Computed values

DFT (PBEsol) gives TiTa(110) in P4/mmm, tetragonal (8.2 Å film) a work function of 3.63 eV.

optB86b-vdW gives Zr$_{4}$NS(110) in I4$_{1}$md, tetragonal (8.4 Å film) a work function of 3.31 eV.